LaFeSi2 (space group No. 63), (001) surface plane, 4.0 Å slab
functional: HSE06
electronic density of states near the Fermi level (within about 0.2 eV): 0.307 states/eV per atom
spin polarisation of the electronic states near the Fermi level: 4.45 %
largest atomic spin magnetic moment: 2.735 μB

IrSi (space group P21/c), (100) surface, 16.8 Å film
functional: r2SCAN
electronic density of states near the Fermi level (within about 0.2 eV): 0.314 states/eV per atom

AuCu4 (space group No. 71), (010) surface plane, 5.3 Å slab
functional: PBEsol
electronic density of states near the Fermi level (within about 0.2 eV): 0.300 states/eV per atom

CaAg2Zn2 (space group I4/mmm), (100) surface, 6.2 Å film
functional: HSE06
electronic density of states near the Fermi level (within about 0.2 eV): 0.347 states/eV per atom